MS-PBEl predicts that niobium on the zirconium site in N₄Y₃Zr₂ [P3̄m1, no. 164] (1 of 8 replaced) (remark: doubtful: it includes the strain energy of another functional's geometry) has an energy of substitution of 1.62 eV.